First-principles data

1. PrZnGa (P63/mmc): r²SCAN field gradient Vzz (Zn) 8.22 ×10²¹ V/m², field gradient's asymmetry (Zn) 0.00, quadrupole coupling size (Zn) 24.3 MHz, highest NQR line (Zn) 7.28 MHz, field gradient Vzz (Ga) 2.81 ×10²¹ V/m², field gradient's asymmetry (Ga) 0.00
2. CrCuAu6 (P4/mmm): r²SCAN field gradient Vzz (Cu) 0.18 ×10²¹ V/m², field gradient's asymmetry (Cu) 0.00, quadrupole coupling size (Cu) 0.944 MHz, highest NQR line (Cu) 0.472 MHz
3. Ca2PtB10 (Pbam): r²SCAN field gradient Vzz (Ca) 1.25 ×10²¹ V/m², field gradient's asymmetry (Ca) 0.19, quadrupole coupling size (Ca) 1.24 MHz, highest NQR line (Ca) 0.264 MHz
4. C14H16N4S2Si (P-1): r²SCAN+rVV10 field gradient Vzz (Si) -5.31 ×10²¹ V/m², field gradient's asymmetry (Si) 0.87